HSE06 predicts that the (010) surface of Mn2Ag2AlS6 (C2/m) (5.1 Å film) has a magnetic moment of 0.64 μB per atom.
HSE12s predicts that LiMnPt$_{2}$Sn$_{2}$ (P$\bar{4}$m2) has a magnetic moment of 0.76 μB per atom.
PBEsol+SOC predicts that ZrTaCo$_{4}$ (F$\bar{4}$3m) has a magnetic moment of 0.20 μB per atom.
r2SCAN predicts that the Fe$_{4}$Co (001) surface (Fmmm) (9.9 Å film) has a magnetic moment of 2.59 μB per atom.
TASK predicts that a film with its surfaces parallel to the (110) planes of iron monosilicide (about 14 Å thick, with Mn for the outermost Fe) has a magnetic moment of 0.37 μB per atom.
HSE06 gives Cs$_{3}$CrF$_{6}$ (Fm$\bar{3}$m) a magnetic moment of 0.30 μB per atom.
r2SCAN predicts that RuCo$_{2}$GeSi$_{2}$ (P4mm) has a magnetic moment of 0.30 μB per atom.
r2SCAN predicts that the (001) surface of LaCoO3 (Pnma) (10.8 Å film) has a magnetic moment of 0.47 μB per atom.
HSE06 predicts that the IrCoGe$_{2}$ (110) surface (Fm$\bar{3}$m) (8.5 Å film) has a magnetic moment of 0.44 μB per atom.
HSE06 gives CoIn2Cu2 (Fmmm) a magnetic moment of 0.39 μB per atom.
PBEsol predicts that a film with its surfaces parallel to the (010) planes of IrGa$_{2}$O$_{6}$ (about 10 Å thick (on the ordered crystal's own axes), with Se for the outermost O) has a magnetic moment of 0.01 μB per atom.
r2SCAN gives the SrMnGe (100) surface (P4/nmm) (9.9 Å film) a magnetic moment of 0.94 μB per atom.
HSE06+D3(BJ) gives MnTa$_{2}$S$_{6}$ (C2/m) a magnetic moment of 0.12 μB per atom.
PBEsol+U gives ilmenite-type cobalt(II) titanate a magnetic moment of 0.60 μB per atom.
optPBE-vdW predicts that MnNi$_{6}$Ga (P4/mmm) has a magnetic moment of 0.64 μB per atom.
optPBE-vdW predicts that the RuCo$_{3}$ (11$\bar{2}$0) surface (P$\bar{6}$m2) (5.1 Å film) has a magnetic moment of 1.26 μB per atom.
LDA predicts that TiAgIn (C2/m) has a magnetic moment of 0.10 μB per atom.
PBEsol predicts that a film with its surfaces parallel to the (110) planes of WRh$_{8}$ (about 11 Å thick ({100} on the underlying cubic axes), with Co for the outermost Rh) has a magnetic moment of 0.60 μB per atom.
PBEsol predicts that the NdZnAsO (100) surface (P4/nmm) (8.0 Å film) has a magnetic moment of 0.75 μB per atom.
TASK predicts that the CeCuOTe (100) surface (P4/nmm) (8.1 Å film) has a magnetic moment of 0.25 μB per atom.
SCAN+rVV10 gives L12 TmIn$_{3}$ a magnetic moment of 0.36 μB per atom.
HSE06 gives the (010) surface of TlFeBr3 (Pnma) (5.7 Å film) a magnetic moment of 0.80 μB per atom.
LDA predicts that the (001) surface of Ir6CoGa5 (Immm) (19.1 Å film) has a magnetic moment of 0.18 μB per atom.
HISS predicts that the Y$_{2}$FeCo$_{3}$ (10$\bar{1}$0) surface (P6$_{3}$/mmc) (4.4 Å film) (remark: doubtful: the cells may be in different spin or electronic states, so their differences needn't come from the stated change) has a magnetic moment of 1.13 μB per atom.
TASK predicts that a sheet of FePbO3 (R-3) (1 layer) has a magnetic moment of 0.80 μB per atom.
r2SCAN predicts that the Mg$_{2}$Cr$_{2}$O$_{7}$ (110) surface (C2/m) (9.9 Å film) has a magnetic moment of 0.18 μB per atom.
HISS gives the (001) surface of FeNb2O6 (C2/m) (11.9 Å film) a magnetic moment of 0.44 μB per atom.
HSE06 predicts that the (11-20) surface of Co2Pd2Ni (R3m) (6.5 Å film) (remark: doubtful: the run may have ended in a false, metastable or unconverged electronic or spin state) has a magnetic moment of 1.11 μB per atom.
PBEsol gives AgTl$_{2}$CrCl$_{6}$ (C2/m) a magnetic moment of 0.30 μB per atom.
optB86b-vdW gives a two-dimensional crystal of VSnS$_{4}$ (Pmn2$_{1}$) (2 layers) a magnetic moment of 0.14 μB per atom.
HSE06 predicts that MoW$_{2}$FeS$_{4}$ (P$\bar{1}$) has a magnetic moment of 0.50 μB per atom.
PBEsol gives the USbTe (100) surface (P4/nmm) (4.2 Å film) a magnetic moment of 0.96 μB per atom.